First-principles data

| Formula | Space group | System | Method | Remark | net spin moment [μ_B/atom] | experiment |
|---|---|---|---|---|---|---|
| RuCo<sub>2</sub>Cu | Imm2, #44 | - | LDA | - | 0.7 | - |
| FeCo<sub>6</sub>Pt | P4/mmm, #123 | (110) plane strained biaxially by +1.5%, remaining dimensions unchanged | PBEsol | - | 1.6 | - |
| SrEu<sub>3</sub>O<sub>4</sub> | Pm-3m, #221 | in the BaEu<sub>3</sub>O<sub>4</sub> lattice | HSE06 | - | 2.6 | - |
| O3-Na<sub>3</sub>SbNi<sub>2</sub>O<sub>6</sub> | - | - | PBE+U | - | 0.3 | - |
| YMn₃Nb₃Ge₆ | #183 | +0.8% biaxial strain in the (0001) plane | PBEsol | - | 0.5 | - |
| Pb2SbVO6 | Amm2 | - | PBE | - | 0.1 | - |
| CsCl-type CoSi | - | in the CoAl lattice | LDA | - | 0.2 | - |
| NiPSe3 | R3 | -0.75% biaxial strain in the (0001) plane | rev-vdW-DF2 | - | 0.0 | - |
| In2CrF4 | I4/mmm | - | r2SCAN+rVV10 | - | 0.5 | - |
| CoPd2Ni | Pmm2 | - | PBE | - | 0.8 | - |
| CuCr<sub>2</sub>S<sub>4</sub> | C2/m, #12 | - | PBE | not the ground state | 0.4 | CuCr2S4 (spinel, Fd-3m): saturation moment per atom = 0.654 μB (4 K) |
| Fe<sub>2</sub>Co<sub>3</sub>Ni<sub>3</sub> | P-4m2, #115 | - | PW91 | - | 1.5 | - |
| Bi<sub>2</sub>FeAlO<sub>6</sub> | R3, #146 | - | r2SCAN | - | 0.5 | - |
| MoNiSi | F-43m, #216 | - | LDA | - | 0.3 | - |
| Ba2CuWO6 | I4/m | - | r2SCAN | - | 0.1 | - |
| Cr<sub>2</sub>SbO<sub>6</sub> | P4<sub>2</sub>/mnm, #136 | - | r2SCAN | - | 0.6 | - |